First-principles data

crystal  space group  system  functional  remark  E_strained − E_unstrained [meV per atom]  uniaxial stress (tension positive) [GPa]
S  P3₂21  under uniaxial strain of +1.5% in the [0001] direction, other dimensions fixed  DFT (LDA)  doubtful: it relaxed to a cell whose proportions differ from the given one's by over 8%  2.171  2.158